We ran r2SCAN meta-GGA on IrPdBa2O6 (C2/m) and found that its size of the spin moment per iridium atom with spin-orbit interaction included is 0.14 μ_B.
When IrCs2O2F4 (C2/m) is calculated with r2SCAN meta-GGA, the size of the spin moment per iridium atom with spin-orbit interaction included is 0.12 μ_B and the size of the spin moment per oxygen atom with spin-orbit interaction included is 0.10 μ_B.